bcc molybdenum(111) surface, 7.3-Å-thick slab
functional: revPBE
remark: doubtful: it includes the strain energy of another functional's geometry
surface energy: 3.12 J m-2
experimental value: Mo (Im-3m): mean surface energy = 1.96 J/m² (at melting point)

Ga2NAs in P3m1, (11-20) surface, 5.4 Å film
functional: PET-OMAD-S (machine-learned potential)
surface energy: 0.39 J m-2

tetragonal Fe1 Mn1(110) surface in P4/mmm, 10.3-Å-thick slab
functional: MEAM (force field)
surface energy: 1.94 J m-2

HfZrSi2 in Pmc21, (010) surface, 15.7 Å film
functional: GGA-PBEsol
surface energy: 2.54 J m-2

Zn2SSe in R3m, (11-20) surface, 7.9 Å film
functional: MACE-MPA-0 (machine-learned potential)
surface energy: 0.34 J m-2

sphalerite-type cadmium telluride(110) surface, 13.9-Å-thick slab
functional: GGA-PBEsol
surface energy: 0.28 J m-2

orthorhombic nickel germanide(100) surface in Pnma, 7.9-Å-thick slab
functional: WC
surface energy: 2.09 J m-2

monoclinic Ir1 Ru1(100) surface in C2/m, 17.5-Å-thick slab
functional: GGA-PBEsol
surface energy: 2.80 J m-2

orthorhombic Mn2 S3 Zn1(001) surface in Immm, 16.0-Å-thick slab
functional: PET-OMat-S (machine-learned potential)
remark: not the ground state
surface energy: 0.58 J m-2

CuPt-ordered GaP₀.₅As₀.₅(11-20) surface in R3m, 3.9-Å-thick slab
functional: GGA-PBEsol
remark: doubtful: it includes the strain energy of another functional's geometry
surface energy: 0.62 J m-2

monoclinic ordered Zr₀.₅Ti₀.₅O₂(001) surface in P2₁, 15.4-Å-thick slab
functional: vdW-DF-C09
remark: doubtful: it includes the strain energy of another functional's geometry
surface energy: 2.64 J m-2

cubic manganese sulfide (MnS) in Fm-3m, (001) surface, 7.4-Å-thick slab
functional: SevenNet-0 (machine-learned potential)
remark: not the ground state
surface energy: 0.34 J m-2

alpha-quartz silica(0001) surface in P3₁21, 12.9-Å-thick slab
functional: GGA-PBE
surface energy: 2.22 J m-2
experimental value: SiO2 (quartz, P3121): mean surface energy = 0.78 J/m² (powder)

orthorhombic Al3 Hf1 Ni3 Zr2(010) surface in Amm2, 17.8-Å-thick slab
functional: PET-OMat-S (machine-learned potential)
surface energy: 1.97 J m-2

tetragonal Ag1 Au1 Cu2 Sn2(100) surface in I4mm, 6.2-Å-thick slab
functional: GGA-PBEsol
surface energy: 0.93 J m-2

orthorhombic ordered PdGe₀.₅Si₀.₅(100) surface in Pmn2₁, 6.9-Å-thick slab
functional: PET-OMAD-S (machine-learned potential)
surface energy: 1.38 J m-2